Simulation summary

According to DFT (PBE), an ultrathin sheet of ordered Bi$_2$Se$_{0.5}$Te$_{2.5}$ (uniaxial strain ε$_{xx}$ = +1%, x ∥ shortest lattice vector) has a length of lattice vector a of 4.423 Å, a b-axis length of 7.566 Å, a mean distance to the closest neighbouring atom of 3.054 Å, a vertical distance between the top and bottom atoms of 7.610 Å, a minimum distance from Se to its nearest neighbors of 2.868 Å and a maximum first-shell bond length around selenium of 2.923 Å.
At the DFT (PBE) level, Sr$_3$Fe$_4$Ni$_2$Ge$_6$ (Immm, No. 71) shows a net magnetization of 0.00 μB per atom.
According to r2SCAN meta-GGA, BaSrTi2O6 (Cm) has a m$_e$* of 0.82 m₀.
At the DFT (PBEsol) level, ordered ZnS$_{0.5}$Se$_{0.5}$ (P3m1, No. 156) (+3% strain applied along the [11-20] axis) shows a calculated energy gap of 1.27 eV.
According to DFT (PBEsol), InGa$_2$AlO$_6$ (R3, No. 146) (R3 configuration, 23% heteroatomic pairs) has a theoretical density of 6.172 g/cc, a mean distance to the closest neighbouring atom of 1.933 Å, a length of lattice vector a of 5.065 Å and a length of lattice vector c of 27.41 Å.
According to MACE-MPA-0 (machine-learned potential), KScTi2O6 (Fm-3m) has a formation energy of -2.81 eV per atom.
At the DFT (PBE) level, Pt4CuAl10 (I4/mmm) (-1.2% uniaxial strain along [110]) shows an average DOS within approximately ±0.4 eV of the Fermi level of 0.367 states/eV per atom, an E(ε) − E(0) of 0.689 meV per atom and a stress along the uniaxial loading direction (positive for tension) of -1.134 GPa.
According to DFT (PBEsol), Ge$_2$Si (C2/m, No. 12) (+1% biaxial (001) strain at constant perpendicular cell length) has a calculated lowest direct bandgap of 0.775 eV.
According to DFT (PBEsol), Ru$_3$Ga (I4/mmm, No. 139) (with the lattice vectors of Mn$_3$Ga) has a mean distance to the closest neighbouring atom of 2.549 Å and a mean distance between the ruthenium site and the 12 closest atoms of 2.578 Å.
According to TPSS, ordered SnS$_{0.5}$Se$_{0.5}$ (Cm, No. 8) (remark: doubtful) has a calculated energy gap of 0.79 eV.
According to r2SCAN meta-GGA, ZrSiC$_2$ (P3m1, No. 156) ((0001)-plane biaxial strain: +1.6%) has a reciprocal of the direction-averaged inverse hole effective mass of 1.458 m₀, an E(ε) − E(0) of 6.871 meV per atom and an avg. in-plane stress (+ = tension) of 5.019 GPa.
According to RPBE, HfTaC$_2$ (C2/m, No. 12) (ordered, space group C2/m) has an average DOS within approximately ±0.4 eV of the Fermi level of 0.258 states/eV per atom.